Computed values

InAl2BN4 [P-42m], +2% biaxial strain in the (001) plane by MS2 => calculated band gap 1.96 eV